First-principles data

When an O-vacancy–H complex, i.e. one H sitting in V_O, in a-In2O3 (150 atoms per supercell) (over 7 sampled electron-trap-capable sites, EC − EF = 0 eV) is calculated with DFT-HSE06 (remark: a learned potential made the glass; not checked against measurements), the percentage of sites favoring the +1 charge state energetically is 100 %.
We ran DFT-r2SCAN on interstitial H in amorphous In-Sn-Zn oxide (In:Sn:Zn = 3:1:2) (18 sampled sites that can trap electrons, Fermi level at the conduction band minimum) (remark: a learned potential made the glass; not checked against measurements) and found that its percentage of sites favoring the +1 charge state energetically is 100 %.
When an O vacancy holding one H in amorphous In-Ta oxide (In:Ta = 5:1) (6 sampled sites that can trap electrons, Fermi level at the conduction band minimum) is calculated with DD-PBE0 (remark: a learned potential made the glass; not checked against measurements; single trapped electrons weren't searched, and may be lower in hybrids), the percentage of sites favoring the +1 charge state energetically is 100 %.
When H interstitial in amorphous Ga-Sn-O (Ga:Sn = 1:1) (over 12 sampled electron-trap-capable sites, EC − EF = 0 eV) is calculated with DD-PBE0 (remark: a learned potential made the glass; not checked against measurements), the percentage of sites favoring the +1 charge state energetically is 75 % and the percentage of sites favoring the -1 charge state energetically is 25 %.
When the V_O+H complex in a-InAlO with In:Al = 2:1 (over 6 sampled electron-trap-capable sites, EC − EF = 0 eV) is calculated with DD-PBE0 (remark: a learned potential made the glass; not checked against measurements), the percentage of sites favoring the +1 charge state energetically is 83 % and the percentage of sites favoring the -1 charge state energetically is 17 %.
When an O vacancy holding one H in amorphous In-Ga-Zn oxide (In:Ga:Zn = 3:1:1) (21 sampled sites that can trap electrons, Fermi level at the conduction band minimum) is calculated with DFT-HSE06 (remark: a learned potential made the glass; not checked against measurements), the percentage of sites favoring the +1 charge state energetically is 100 %.